Calculated properties

formula	space group	system	functional	result
RuPtNi4Si6	I-42m	-	LDA	mean density of states in a window of roughly ±0.4 eV centred on E_F 0.477 states/eV per atom
MgCd2ZnTe4	Pm	at 3 GPa	HSE06@PBE	calculated minimum direct energy gap 2.025 eV
Co3Lu2Si5	Ibam, no. 72	-	revPBE	enthalpy of formation -0.70 eV per atom
Mg2SeTe	R3m, no. 160	-	HSE06@PBE	calculated VBM–CBM gap 2.51 eV